Calculated properties

r2SCAN predicts that Mg2Zn2As3 (C2/m) has an average volume per atom of 19.5 A^3/atom.

r2SCAN gives BaCaAu3 (Cmcm) a shear modulus μ of 19.1 GPa, a Young's modulus of 51.0 GPa, a Poisson's ratio (μ) of 0.34, a density of 9.40 g/cm³, a K of 49.0 GPa and an elastic anisotropy (universal index) of 0.42.

HSE06 gives C15H13ClN4O (P-1) a calculated Eg^dir of 4.28 eV and a calculated SOC-corrected band gap of 4.24 eV.

r2SCAN predicts that Hf2RuPt5 (Pbam) has an average Bader volume of Hf of 11.4 Å³, an average Bader volume of Ru of 15.4 Å³ and an average Bader volume of Pt of 17.7 Å³.

r2SCAN+rVV10 predicts that AgHgGaBr4 (I-4) has an electron effective mass of 1.70 m_0.

r2SCAN gives iron thioaluminate (Fd-3m) an average volume per atom of 18.0 A^3/atom.

r2SCAN + spin-orbit coupling predicts that C9H11NOS (P-1) has a VB spin splitting of 0.00 meV, a valence-band spin-splitting constant of 0.00 eV Å, a conduction-band spin splitting of 0.00 meV and a spin-splitting coefficient α for conduction electrons of 0.00 eV Å.

r2SCAN gives Ta4VFe3 (Pmmm) a first-neighbor distance r(Ta–Fe) of 2.64 Å and a first-neighbor distance r(Ta–V) of 2.66 Å.

r2SCAN+rVV10 shifted to the HSE06 gap predicts that CsAuPuS3 (Cmcm) has a calculated absorption onset relative to the band gap of 0.20 eV, a direct optical absorption onset E_onset at 10 μm⁻¹ of 1.62 eV, an α at 589 nm (direct transitions only) of 27 per μm and a limiting efficiency of a 0.5-micrometre-thick solar cell based on the direct absorption spectrum of 27.3 %.

r2SCAN gives La2In3 (Fdd2) a plasma frequency ωp of 2.07 eV, a √⟨v_F²⟩ of 2.44 ×10⁵ m/s, a ρλ of 30.6 ×10⁻¹⁶ Ω m², a smallest principal plasma frequency of 1.51 eV, an ωp,max of 2.34 eV and a ρ × λ (best axis) of 25.1 ×10⁻¹⁶ Ω m².

r2SCAN gives Ca6RhAg2 (P-62m) a bare Drude plasma energy of 2.71 eV, a minimum unscreened ħω_p over polarizations of 2.66 eV, an energy of the lowest-lying plasmon of 9.54 eV, a plasmonic quality factor −ε1/ε2 at 633 nm of 0.75, a percentage of solar radiation absorbed by an opaque slab of 35 % and a light transmittance τv of a 10 nm layer of 43 %.

r2SCAN+rVV10 shifted to the HSE06 gap predicts that Cs5NbS4Br2 (Amm2) has an a-axis refractive index at 589 nm of 1.94, a nb(589 nm) of 1.92 and a nc(589 nm) of 1.93.

r2SCAN+rVV10 predicts that antimony (Pmma) has a real part of the dielectric function at 633 nm of -37 and an imaginary part of the relative permittivity at 633 nm of 28.

r2SCAN predicts that TmAlB4 (Pbam) has a thulium 5d occupation number per atom of 2.1, a normalized first moment of the occupied Tm 5d projected density of states about EF of -4.56 eV, an aluminum 3p occupation number per atom of 1.5, a normalized first moment of the occupied Al 3p projected density of states about EF of -7.04 eV, a boron 2p occupation number per atom of 2.6 and a normalized first moment of the occupied B 2p projected density of states about EF of -5.01 eV.

r2SCAN+rVV10 predicts that CsYZnBr6 (P312) has a formation energy relative to the convex hull of 68 meV atom⁻¹, an energy of cohesion of 3.46 eV per atom and a density of 3.75 g/cm³.

r2SCAN predicts that Hf4FeAl (P4/mcc) has a CIELAB lightness L* of 75, a CIE 1976 a* coordinate of 1, a CIE 1976 b* coordinate of 2 and a chroma C* of 3.

r2SCAN predicts that ScHfIrZn (F-43m) has an average volume per atom of 17.5 A^3/atom.

r2SCAN predicts that Li6OsN4 (P4_2/nmc) has a K0 of 88 GPa.

r2SCAN+rVV10 gives Fr2Te2Se3 (C2/m) an average Fr Bader charge of 0.80 e, an average Te Bader charge of 0.22 e and an average Se Bader charge of -0.68 e.

r2SCAN gives CaPd2Si2 (I4/mmm) a partial DOS of Ca 3d states at EF per eV and Ca atom of 0.44, a partial DOS of Pd 4d states at EF per eV and Pd atom of 0.37 and a partial DOS of Si 3p states at EF per eV and Si atom of 0.53.

r2SCAN+U predicts that Ba2GaUO6 (Fm-3m) has a first-neighbor distance r(Ga–O) of 2.02 Å, a first-neighbor distance r(U–O) of 2.15 Å and a first-neighbor distance r(Ba–O) of 2.95 Å.

r2SCAN predicts that FeRh4Ir4 (I4/mmm) has a plasma frequency ωp of 5.03 eV, a √⟨v_F²⟩ of 3.48 ×10⁵ m/s, a ρλ of 7.59 ×10⁻¹⁶ Ω m², a smallest principal plasma frequency of 4.73 eV, an ωp,max of 5.58 eV and a ρ × λ (best axis) of 6.14 ×10⁻¹⁶ Ω m².

r2SCAN gives Ta4NiGa (I422) a real part of the dielectric function at 633 nm of 1.4 and an imaginary part of the relative permittivity at 633 nm of 20.

r2SCAN predicts that Y2HfZn6 (P6/mmm) has a spectral extent of optical hyperbolicity of 0.00 eV and an interband ε2 averaged over 800–2500 nm of 29.

r2SCAN predicts that Zr4InC2Sb (P-6m2) has a calculated SOC-corrected band gap of 0.00 eV.

r2SCAN+rVV10 predicts that BaLaNi2Sb2 (P-3m1) has an average volume per atom of 25.6 A^3/atom.

r2SCAN gives AgScSnSeS2 (Cmcm) a conduction-band density-of-states effective mass of 1.9 m_0, a conduction-band effective DOS at 300 K of 6.7e+19 per cm³, an energy separation to the next conduction band of 0.00 eV, a hole effective mass mp* of 0.95 m_0, an effective hole mass for density of states calculations of 1.5 m_0 and an effective density of states at the valence band edge at 300 K of 4.4e+19 per cm³.

r2SCAN+rVV10 predicts that La6GeP2S3 (C2/m) has a bare Drude plasma energy of 3.61 eV, a minimum unscreened ħω_p over polarizations of 3.54 eV, an energy of the lowest-lying plasmon of 11.69 eV, a percentage of solar radiation absorbed by an opaque slab of 66 %, a light transmittance τv of a 10 nm layer of 62 % and a spectral extent of optical hyperbolicity of 0.00 eV.

r2SCAN+rVV10 gives Rb6AuI2Br3 (C2/m) a bromine 4p occupation number per atom of 5.8 and an occupied Br 4p band center relative to the valence band maximum of -1.47 eV.

r2SCAN predicts that Cs2ReClF6 (C2/m) has an average volume per atom of 22.2 A^3/atom.

r2SCAN predicts that recoil-free γ-ray resonance absorption by ruthenium-99 in YbRuIrGe2 (I-4m2) has a δ(Ru) relative to metallic Ru of -0.51 mm/s, a nuclear quadrupole coupling constant of ruthenium of 0.08 mm/s, a zz component of the Ru electric-field-gradient tensor in its principal axis system of 1.09 ×10²¹ V/m² and a η of the EFG at Ru of 0.00.

r2SCAN gives Cu14ZnAl (Amm2) an enthalpy of formation of -0.05 eV per atom.